Calculated properties

β-Si3N4, Au substitutional on Si (AuSi), spin state with total moment 0 μB for defect charge -1 and 1 μB for defect charge -2, metastable form of the defect at charge -1
functional: DD-r2SCAN + one-dimensional multiphonon theory with HSE06 coupling
remark: a lower electronic state was found; from an extrapolated curve; other routes probably dominate; such values missed their lab check badly, and real capture can be far faster
hole capture cross-section σ_p at 300 K via direct multiphonon emission, defect charge q = -2 before capture: 3.8e-22 cm²

SiBrCl(ads) → SiCl(ads) + Br(ads) on Si-terminated tetragonal WSi2(112)
functional: rev-vdW-DF2
remark: not checked against measurements
ΔE_rxn (species adsorbed separately): -0.27 eV

pristine Ta(110), ordered monolayer of the thiol C4H10S (R-SH → RS* + ½ H2, R = butyl), 2-molecule cell, 3.72 molecules/nm²
functional: rev-vdW-DF2
remark: this kind of calculation missed its lab check; such changes were mostly too negative
work function difference (coated minus uncoated): -2.16 eV

monoclinic ZrO2, Cu substitutional on Zr (CuZr), energetically preferred configuration in each charge state
functional: r²SCAN
remark: the spin is unsure; not checked against measurements
lowest principal value of the elastic dipole tensor for q = -1, E_F = E_VBM (positive = expansive): -7.5 eV
intermediate principal value of the elastic dipole tensor (positive = expansive) for charge state -1, Fermi level at the VBM: 0.7 eV
P_max(q = -1, E_F = E_VBM), largest eigenvalue of the elastic dipole tensor (positive = expansion): 1.1 eV

first intermediate in the aqueous cleavage of the Ge-Ge bond of GeH2(OH)-GeH3 (a cluster model of germanium) by HF, 3 further explicit waters, etchant at 1 mol/L, associative path; at this point: adduct
functional: ωB97M-V/SMD//B3LYP-D4
Ge-Ge Wiberg bond order (bond to the leaving group): 0.97
IAO charge on the central Ge atom: 0.71 e
IAO charge on the leaving Ge: 0.27 e
Ge-F WBO (newly formed bond): 0.46

an adatom of H on free-standing monolayer h-BN
functional: HSE06
remark: such sites, shapes and spins missed their lab check
net spin polarization N_↑ − N_↓ in the +1 charge state: 0.0 μB
d_NN(H–N), q = +1: 1.03 Å
Bader partial charge on the H atom, cell charge +1: 0.43 e
net spin polarization N_↑ − N_↓ in the 0 charge state: 1 μB
d_NN(H–B), q = 0: 3.70 Å
Bader partial charge on the H atom, cell charge 0: 0.00 e

bulk Ge (Fd-3m) containing Sn_Ge defects at a site fraction of 1.56% (6.8×10²⁰ cm⁻³), non-SOC calculation, ordered array of neutral impurities, host at its undoped r2SCAN lattice constants, conduction band edge defined at L
functional: r²SCAN
remark: the same calculation in HSE06 missed its lab check; other states lie between the host-like edges; the band edge that is followed isn't the host's outermost in this method
calculated change in E_g with doping (host-like valence edge to host-like conduction edge): -0.002 eV

the gas-phase protolysis Rh(cod)Cp + N2H4 → Rh(NH2NH)(cod) + CpH, cod: 1,5-cyclooctadiene
functional: PBE0-D3(BJ)//ωB97X-D3(BJ)
remark: the same calculation in ωB97M-V missed its lab check on transition metals' reaction enthalpies
ΔH_rxn at 298 K: 128.0 kJ/mol

the aqueous cleavage of the Si-Si bond of Si(OSiH3)3-SiH3 (a cluster model of silicon under its native oxide) by HF2⁻, 3 further explicit waters, etchant at 1 mol/L, associative path
functional: ωB97M-V/SMD//B3LYP-D4
remark: this method missed its lab check
electronic energy change from the isolated reactants to the product complex: -186.3 kJ/mol

rock-salt ZrN [Fm-3m]
functional: RPBE//rev-vdW-DF2
remark: not checked against measurements
formation energy from the elements: -1.54 eV per atom
lab value: formation enthalpy -87 kcal/mol (298 K)

amorphous hydrogenated silicon carbonitride (a-SiCN:H) containing 39 at.% hydrogen (Si36N22C28H54 model), reaction Si-CH3 + HBr → Si-Br + CH4 of one molecule with one Si-CH3 bond, min. found across such bonds
functional: r2SCAN+rVV10
remark: this method missed its lab check on reaction energies; the glass is a bond-switching model
overall reaction energy from the separated molecule and glass to the reacted glass and gaseous by-product (negative if exothermic): -1.37 eV

amorphous InGaZnO4 of low density (5.24 g/cm³)
functional: HISS
remark: a learned potential made the glass; larger cells give narrower gaps
calculated energy gap including band-tail states: 3.40 eV